Computed values

| Crystal | Space group | Case | Method | Cleaving energy [J/m²] |
|---|---|---|---|---|
| GeI2 | R-3m | sheet, 1 layer | rVV10 | 0.28 |
| rhombohedral ordered Zr0.25Ti0.75Se2 | R-3m, rhombohedral | two-dimensional (2D) nanosheet, number of layers: 2 | rVV10 | 0.39 |
| chloromagnesite (Cl2Mg) | - | two-dimensional (2D) nanosheet, 1L nanosheet | r²SCAN+D3(BJ) | 0.20 |
| monoclinic S4TeZr | P2/m, monoclinic | two-dimensional (2D) nanosheet, number of layers: 2 | rVV10 | 0.37 |
| Zr3S5Te | P31m | sheet, 1 layer | rVV10 | 0.34 |
| Mg2MnI6 | P-31m | sheet, 1 layer | r²SCAN+rVV10 | 0.20 |
| VSnSe4 | C2/m | sheet, 2 layers | rVV10 | 0.45 |
| In5GaTeSe5 | Cm | sheet, 2 layers | rVV10 | 0.34 |
| monoclinic cobalt platinum selenide CoPtSe4 | C2/m, monoclinic | two-dimensional (2D) nanosheet, number of layers: 2 | r²SCAN+rVV10 | 0.67 |
| triclinic Br2NbO | P-1, triclinic | two-dimensional (2D) nanosheet, 1L nanosheet | r²SCAN+D3(BJ) | 0.24 |
| Lu2PbCl2 | R-3m | sheet, 2 layers | rVV10 | 0.29 |
| rhombohedral C2F6MgO6S2 | R-3, rhombohedral | two-dimensional (2D) nanosheet, number of layers: 2 | r²SCAN+D3(BJ) | 0.12 |
| monoclinic ordered HfS1.75Se0.25 | Cm, monoclinic | two-dimensional (2D) nanosheet, number of layers: 2 | MACE-MPA-0+D3(BJ) (machine-learned potential) | 0.39 |
| rhombohedral PS3Zn | R-3, rhombohedral | two-dimensional (2D) nanosheet, 1L nanosheet | r²SCAN+D3(BJ) | 0.30 |
| monoclinic Pt2S2Se4Zr | Cm, monoclinic | two-dimensional (2D) nanosheet, number of layers: 2 | PET-MAD-S 1.6+D3(BJ) (machine-learned potential) | 0.45 |
| h-BN | - | two-dimensional (2D) nanosheet, number of layers: 2 | rev-vdW-DF2 | 0.38 |